First-principles data

| crystal | system | theory | remark | lattice thermal conductivity at 300 K (with only the defect's mass change) [W/(m K)] |
|---|---|---|---|---|
| 4H-SiC | N atom occupying a C lattice site (NC), 4H polytype, C(h) site, q = +1, no phonon-carrier scattering, defect concentration 1×10²⁰ cm⁻³, directionally averaged | PBEsol (partly with r2SCAN force constants) + T-matrix and Boltzmann transport | the same calculation in r2SCAN missed its lab check on dopants that give free carriers | 424 |